Simulation summary

Formula, Symmetry, Case, Theory, Remark, Initial-state O 1s binding-energy shift from the perfect crystal (one atom 1.7 Å from the defect's centre) [eV], Initial-state O 1s binding-energy shift from the perfect crystal (one atom 1.8 Å from the defect's centre) [eV], Initial-state O 1s binding-energy shift from the perfect crystal (one atom 2.3 Å from the defect's centre) [eV], Initial-state O 1s binding-energy shift from the perfect crystal (one atom 2.6 Å from the defect's centre) [eV], Initial-state O 1s binding-energy shift from the perfect crystal (one atom 2.9 Å from the defect's centre) [eV], Initial-state O 1s binding-energy shift from the perfect crystal (one atom 3.1 Å from the defect's centre) [eV]
monoclinic hafnium dioxide, P2_1/c, "carbon on the oxygen site adjacent to titanium on the hafnium site, charge state +2, at the O site coordinated by 3 Hf at 2.04–2.14 Å", DFT (r2SCAN), such values missed their lab check, 1.92, 1.96, 0.80, 0.62, 0.58, 0.39